{"formula": "orthorhombic Mg2Zn5O7", "sg": "Imm2, #44", "case": "Imm2-type order, 43% pairs of dissimilar atoms", "xc": "r2SCAN meta-GGA", "configurational energy relative to the ordered Imm2 structure containing 29% unlike pairs [meV atom⁻¹]": -2.059}